We ran HSE on Nb on Zr's site next to a vacancy of O in monoclinic ZrO2 in P21/c (charge -1, spin 1, on the O site with 4 Zr at a mean 2.21 Å, about C1 symmetry, nucleus: Zr with 7 O at 2.05 to 2.29 Å, 3.43 Å from the atom with the most spin) (remark: hardly checked against measurements for such a metal; the isotropic part lacks core polarization) and found that its axial ⁹¹Zr hyperfine coupling b (A∥ = a + 2b) is 0.23 MHz.